Calculated properties

We ran r2SCAN+rVV10 on the reaction Ge-H* + GeH4 → Ge-GeH3* + H2 on Si$_{0.5}$Ge$_{0.5}$(100)-(2×1) with the dangling bond of each dimer atom saturated by one H (1.22 nm² cell) (remark: this method missed its lab check on barriers; one random arrangement of the alloy) and found that its activation barrier from the adsorbed state is 2.04 eV and its apparent activation energy relative to the separated reactants is 1.83 eV. We ran ωB97M-V//r2SCAN+rVV10 on the reaction O-Ru(EtCp)* + N2H4 → O-Ru(NHNH2)* + EtCpH (co-reactant's ligand exchange; following O-H* + Ru(EtCp)(dmpd) → O-Ru(EtCp)* + Hdmpd; the grafted Ru is bonded to one O and one OH of the surface; dmpd = 2,4-dimethylpentadienyl) on silanol-terminated SiO$_2$(101) in the α-cristobalite structure, α$_{OH}$ = 4.9 OH/nm² (single silanols only) (1.63 nm² cell) (remark: r2SCAN+rVV10 missed its lab check on barriers; a spin crossing wasn't calculated; the reference surface relaxed to a lower form) and found that its activation energy from the adsorbed state is 2.09 eV, its TS energy vs. separated reactants is 0.73 eV, its reverse reaction barrier measured from an intermediate is 1.12 eV and its effective energy barrier including the desorption step (largest climb from any state to any later state) is 3.89 eV.